| Formula | Symmetry | Functional | Calculated lowest direct bandgap [eV] |
|---|---|---|---|
| Li4ZnO3 | Imm2, No. 44 | r²SCAN | 3.68 |